Simulation summary

CsTlTiBr6 (P312) by r2SCAN+rVV10 → computed energy band gap 1.7 eV
LiNpSn₂Cl₈ (P1̄), 119Sn Mössbauer spectrum by DFT (r2SCAN) → Sn isomer shift relative to CaSnO₃ or SnO₂ 4.13 mm/s, electric quadrupole splitting at the tin nucleus 0.86 mm/s, main component V_zz of the EFG tensor at Sn -10.4 ×10²¹ V/m², EFG asymmetry (Sn) 0.14
CsAgCu₂Cl₄ (I222) by r2SCAN+rVV10 → hole mass along the b-axis 1.5 m_0, m_h* (∥ c) 2.1 m_0, m_h* along a 3.6 m_0
TaMn2FeC (P4/mmm) by DFT (r2SCAN) → ε_2^inter(3 eV) 26, ε_2^inter(5 eV) 11
AgCdInCl₆ (P3̄1c) by r2SCAN+rVV10 → computed smallest direct band-gap energy E_g,dir 2.33 eV
Y₂AgAl (Fm3̄m) by DFT (r2SCAN) → ε_2^inter(0.5 eV) 55, ε_2^inter(0.75 eV) 34, ε_2^inter(1 eV) 17, ε_2^inter(1.25 eV) 23, ε_2^inter(1.5 eV) 24, ε_2^inter(2 eV) 14
BiZr₄Te₃ (Pmmn) by r2SCAN+rVV10 → bare plasma frequency ω_pl 2.33 eV, square root of the mean-square Fermi velocity 2.85 ×10⁵ m/s, ρ_0λ product 31.6 ×10⁻¹⁶ Ω m², minimum unscreened plasma frequency 2.01 eV, highest plasma frequency ω_p in any direction 2.57 eV, resistivity scaling figure of merit ρλ for the best axis 25.3 ×10⁻¹⁶ Ω m²
Ba₃Mn₂MoO₉ (P3̄m1) by hybrid DFT (HSE06) → computed energy band gap 0.0 eV
Ni₆AlGe (P4/mmm) by DFT (r2SCAN) → E_form -0.3 eV atom⁻¹
Ba2RuO5(OH) (Cm) by DFT (r2SCAN) → separation of the two highest valence bands in the VBM spin channel 0.84 eV
CrCoRuAl (F4̄3m) by DFT (r2SCAN) → volume 12 Å3/atom
Ba₂Ga₂Sn₃ (C2/m) by DFT (r2SCAN) → shortest Ga–Ga bond length 2.55 Å, Ga–Sn nearest-neighbor distance 2.77 Å, Ba–Ga nearest-neighbor distance 3.50 Å